First-principles data

| formula | symmetry | case | functional | remark | substitutional energy [eV] |
|---|---|---|---|---|---|
| V₃WTa₂C₆ | P1̄ | Cr on the vanadium site (Cr_V) (site 2 of 2), 1 in 6 | LDA | doubtful: it includes the strain energy of another functional's geometry | 1.40 |
| Pd₇MgAs₂Te₂ | I4/mmm | Ge on the As site (GeAs), 1 in 4 | HSE06 | - | 0.31 |
| wurtz-stannite CdCu₂SiSe₄ | - | Au on the Cd site (AuCd), 1 in 4 | LDA | doubtful: it includes the strain energy of another functional's geometry | 1.37 |
| half-Heusler PtLuSb | - | Pb on the Sb site (PbSb), 1 in 8 | LDA | doubtful: it includes the strain energy of another functional's geometry | 0.98 |